First-principles data

r²SCAN run on Hf7Ti2CdSn2 [P4/mmm] finished: energy by which FM order is favored over the best competing order = -25 meV per magnetic atom